Simulation summary

With r²SCAN, we obtain for Sc5Sn3 (I4/mcm) a mean Bader basin volume (Sc) of 14.3 Å³ and a mean Bader basin volume (Sn) of 38.3 Å³. Calculations on Mn2Rh5AlB2 (P4/mbm) with r²SCAN yield a mean Bader basin volume (Mn) of 10.8 Å³, a mean Bader basin volume (Rh) of 16.8 Å³, a mean Bader basin volume (Al) of 5.4 Å³ and a mean Bader basin volume (B) of 6.7 Å³. With r2SCAN+rVV10, we obtain for Ba2AsTe4 (P21/m) a mean Bader basin volume (Ba) of 28.7 Å³, a mean Bader basin volume (As) of 24.2 Å³ and a mean Bader basin volume (Te) of 42.7 Å³. With r2SCAN+rVV10, we obtain for SrSnOSe (Pnma) a mean Bader basin volume (Sr) of 18.7 Å³, a mean Bader basin volume (Sn) of 26.1 Å³, a mean Bader basin volume (O) of 15.9 Å³ and a mean Bader basin volume (Se) of 35.2 Å³.